According to r2SCAN+rVV10, an inhibitor layer of imidazole (bound by imidazole → C3H3N2* + ½ H2) on clean ruthenium (0001) surface (1.57 nm² surface unit cell, packing density 0.6 molecules/nm²) (remark: this form may be reached only by further steps) has a mean length of the C-Ru bonds to the surface of 2.44 Å, a mean length of the N-Ru bonds to the surface of 2.13 Å, a mean Bader charge of a molecule's largest adsorbed fragment of -0.60 e and a change in the cell's dipole moment from the uninhibited surface (positive if its positive end points outward) of 0.24 e Å.